Simulation summary

Formula; Space group; Theory; Bulk modulus [GPa]
ordered ZnSe0.5Te0.5; P3m1, trigonal; DFT (PBE); 48
AlCdZr4C2; P-6m2, hexagonal; PET-OMAD-S (machine-learned potential); 103
Be3MgO4; P3m1, trigonal; MACE-MPA-0 (machine-learned potential); 162
Sn2Hg3MgSe8; C2, monoclinic; PET-OMAD-S+D3(BJ) (machine-learned potential); 38
Cs3IBr2; P-6m2, hexagonal; PBEsol+D3(BJ); 14
YScN2; C2, monoclinic; PET-OMAD-S (machine-learned potential); 172
Sn2NiCu2Ag3; Pm, monoclinic; PET-OMat-S (machine-learned potential); 86
FeNiB; Cm; MACE-MPA-0 (machine-learned potential); 227